## MnCo₈ (I4/mmm)
r2SCAN, from the Fermi surface results
average plasma frequency: 6.26 eV